DFT results

| Formula | System | Theory | Remark | Quadrupole coupling C_Q of ²H [MHz] | Field-gradient asymmetry η |
|---|---|---|---|---|---|
| amorphous In-Ga-Zn oxide (In:Ga:Zn = 3:1:1) | H atom (neighbours Ga at 1.63 Å (which has 3 O), In at 1.94 Å (3 O); nearest O at 2.64 and 2.77 Å) at an O vacancy holding two H (charge 0; as two H on metals; the missing O was bonded to 2 In and 1 Ga; nearest metals In at 1.8 Å, Ga at 2.0 Å, In at 2.9 Å, Zn at 3.1 Å and In at 3.3 Å) | r²SCAN | such values missed their lab check, which had only other elements; a learned potential made the glass; includes a lasting rearrangement of the glass | 0.077 | 0.20 |
| amorphous In-Ga-Zn oxide (In:Ga:Zn = 2:3:1) | H atom (neighbours Ga at 1.58 Å (which has 3 O), Ga at 2.10 Å (4 O); nearest O at 2.48 and 2.59 Å) at an O vacancy holding one H (charge +1; as H on metal; the missing O was bonded to 2 Ga and 1 Zn; nearest metals Ga at 1.7 Å, Zn at 2.2 Å, Ga at 2.2 Å, Zn at 2.8 Å and Ga at 3.2 Å) | HSE06 on r²SCAN geometries | such values missed their lab check, which had only other elements; a learned potential made the glass; includes a lasting rearrangement of the glass | 0.083 | 0.11 |
| amorphous ternary oxide containing gallium and zinc in a mole ratio of 1 to 1 | H atom (of a hydroxyl; nearest O at 0.970 and 2.51 Å; its O has Ga at 1.95 Å (which has 3 O), Zn at 2.05 Å (4 O)) at interstitial H (charge -1; as a hydroxyl; nearest metals Ga at 2.5 Å, Zn at 2.6 Å, Zn at 2.7 Å, Ga at 2.7 Å and Ga at 3.6 Å) | LAK on r²SCAN geometries | such values missed their lab check, which had only other elements; a learned potential made the glass; metals trap two of the electrons; includes a lasting rearrangement of the glass | 0.290 | 0.04 |
| amorphous indium gallium zinc oxide with an atomic ratio of In:Ga:Zn = 3:2:1 | H atom (neighbours Ga at 1.52 Å (which has 3 O); nearest O at 2.60 and 2.65 Å) at an O vacancy holding one H (charge -1; as H on metal; the missing O was bonded to 1 In, 1 Ga and 1 Zn; nearest metals In at 1.7 Å, Ga at 1.8 Å, Ga at 2.7 Å, Ga at 3.1 Å and In at 3.7 Å) | r²SCAN | such values missed their lab check, which had only other elements; a learned potential made the glass; metals trap two of the electrons, and in HSE06 such forms are almost never as stable as charge +1; includes a lasting rearrangement of the glass | 0.086 | 0.02 |
| InGaZnO4 (amorphous, low density, 5.53 g/cm³) | H atom (neighbours Zn at 1.55 Å (which has 2 O), Zn at 1.81 Å (4 O); nearest O at 2.56 and 2.56 Å) at an O vacancy holding two H (charge 0; as two H on metals; the missing O was bonded to 3 In and 1 Ga; nearest metals Ga at 1.9 Å, In at 2.3 Å, In at 2.4 Å, In at 2.8 Å and Zn at 3.3 Å) | r²SCAN | such values missed their lab check, which had only other elements; a learned potential made the glass; includes a lasting rearrangement of the glass | 0.076 | 0.28 |
| amorphous indium gallium zinc oxide with an atomic ratio of In:Ga:Zn = 4:1:1 | H atom (neighbours In at 1.85 Å (which has 5 O), In at 2.19 Å (5 O); nearest O at 2.61 and 2.73 Å) at an O vacancy holding one H (charge +1; as H on metal; the missing O was bonded to 3 In; nearest metals In at 2.1 Å, In at 2.3 Å, In at 2.5 Å, In at 3.1 Å and In at 3.2 Å) | LAK on r²SCAN geometries | such values missed their lab check, which had only other elements; a learned potential made the glass | 0.040 | 0.45 |
| amorphous indium gallium zinc oxide with an atomic ratio of In:Ga:Zn = 5:1:3 | H atom (of a hydroxyl; nearest O at 0.968 and 2.28 Å; its O has Zn at 2.15 Å (which has 4 O), In at 2.22 Å (6 O), Zn at 2.33 Å (5 O)) at interstitial H (charge -1; as a hydroxyl; nearest metals Zn at 2.5 Å, Zn at 2.8 Å, In at 2.8 Å, In at 2.8 Å and Zn at 2.8 Å) | LAK on r²SCAN geometries | such values missed their lab check, which had only other elements; a learned potential made the glass; it may ionize in a larger cell; metals trap two of the electrons, and in HSE06 such forms are almost never as stable as charge +1; includes a lasting rearrangement of the glass | 0.296 | 0.01 |
| a-Ga2O3 | H atom (of a hydroxyl; nearest O at 1.009 and 1.60 Å; its O has Ga at 1.86 Å (which has 4 O), Ga at 1.95 Å (5 O)) at an O vacancy holding two H (charge +2; as one H on metal and a hydroxyl; the missing O was bonded to 3 Ga; nearest metals Ga at 1.7 Å, Ga at 2.1 Å, Ga at 2.9 Å, Ga at 3.3 Å and Ga at 3.4 Å) | HSE06 on r²SCAN geometries | such values missed their lab check, which had only other elements; a learned potential made the glass | 0.173 | 0.08 |
| amorphous indium gallium zinc oxide with an atomic ratio of In:Ga:Zn = 2:1:3 | H atom (of a hydroxyl; nearest O at 1.015 and 1.52 Å; its O has Ga at 1.83 Å (which has 4 O), Zn at 2.11 Å (5 O), In at 2.47 Å (4 O)) at interstitial H (charge -1; as a hydroxyl; nearest metals Ga at 2.3 Å, Zn at 2.6 Å, Ga at 2.6 Å, In at 2.8 Å and In at 2.8 Å) | r²SCAN | such values missed their lab check, which had only other elements; a learned potential made the glass; metals trap two of the electrons, and in HSE06 such forms are almost never as stable as charge +1; includes a lasting rearrangement of the glass | 0.156 | 0.12 |
| amorphous In-Ga-Zn oxide (In:Ga:Zn = 5:1:6) | H atom (neighbours Ga at 1.62 Å (which has 3 O), In at 2.26 Å (4 O); nearest O at 2.62 and 2.67 Å) at an O vacancy holding one H (charge +1; as H on metal; the missing O was bonded to 3 In and 1 Ga; nearest metals Ga at 1.7 Å, In at 2.4 Å, In at 2.4 Å, In at 2.8 Å and Zn at 3.5 Å) | LAK on r²SCAN geometries | such values missed their lab check, which had only other elements; a learned potential made the glass | 0.073 | 0.11 |
| amorphous indium gallium zinc oxide with an atomic ratio of In:Ga:Zn = 1:1:2 | H atom (neighbours Zn at 1.64 Å (which has 3 O), Ga at 2.02 Å (4 O); nearest O at 2.39 and 2.65 Å) at an O vacancy with one H 3.1 Å away (charge -1; as H on metal; the missing O was bonded to 1 In, 1 Ga and 2 Zn; the metals nearest to the vacant site are In at 1.7 Å, In at 2.1 Å, Zn at 2.2 Å, Ga at 2.7 Å and Zn at 3.2 Å) | HSE06 on r²SCAN geometries | such values missed their lab check, which had only other elements; a learned potential made the glass; metals trap two of the electrons, and in HSE06 such forms are almost never as stable as charge +1; includes a lasting rearrangement of the glass | 0.059 | 0.25 |
| amorphous In-Zn oxide (In:Zn = 2:1) | H atom (of a hydroxyl; nearest O at 0.983 and 1.99 Å; its O has Zn at 1.99 Å (which has 4 O), In at 2.30 Å (6 O), In at 2.46 Å (6 O)) at interstitial H (charge +1; as a hydroxyl; nearest metals Zn at 2.4 Å, Zn at 2.6 Å, In at 2.7 Å, In at 2.9 Å and In at 2.9 Å) | r²SCAN | such values missed their lab check, which had only other elements; a learned potential made the glass | 0.242 | 0.04 |